Calculated properties

| compound | method | remark | result |
|---|---|---|---|
| indium antimonide (110) (F-43m)/bismuth indate (100) (Pna2_1) stack | r²SCAN+rVV10 with HSE06 band edges | - | valence offset (film less substrate) 2.19 eV |
| P41212 SiO2(001) on Im-3m Nb(100) | r²SCAN+rVV10 | carriers leaked into the film; this method missed its lab check | static permittivity of the film along the normal 3.88 |
| nickel diarsenide–diamond(111) interface | r²SCAN | - | interface energy 3.49 J/m² |
| AlAs0.3125P0.6875/In0.3125Al0.6875P on GaAs(001) | HSE06+SOC | - | electron barrier from the first layer into the second 0.171 eV; hole barrier from the first layer into the second 0.035 eV; calculated first layer's gap 1.880 eV; calculated second layer's gap 2.087 eV |